adsorbed tin cluster of 4 atoms on single-layer MoSe2, most stable isomer lying flat on the surface by r²SCAN+rVV10 (remark: the flat form isn't level) → minimum Sn–Sn distance within the cluster 2.81 angstrom, distance to the nearest surface Se atom 2.89 angstrom, total Bader charge of the cluster 0.21 e, net spin magnetisation of the cluster by Hirshfeld partitioning 0.0 μ_B, cluster–substrate binding energy excluding the relaxation of the detached cluster (positive = bound) 0.98 eV
Sn_n cluster (n = 3) on a 4H-SiC(0001) slab with all top Si atoms singly H-terminated, minimum-energy piled-up or vertical arrangement by r²SCAN+rVV10 → minimum Sn–Sn distance within the cluster 2.82 angstrom, distance to the nearest surface H atom 3.16 angstrom, total Bader charge of the cluster 0.04 e, net spin magnetisation of the cluster by Hirshfeld partitioning 1.9 μ_B, cluster–substrate binding energy excluding the relaxation of the detached cluster (positive = bound) 0.30 eV